DFT results

With r2SCAN+rVV10, Reuss's bound at 300 K, we obtain for stannite-type ZnCu2SiTe4 a Reuss bulk modulus at 300 K by r2SCAN with dispersion forces of 57.5 GPa.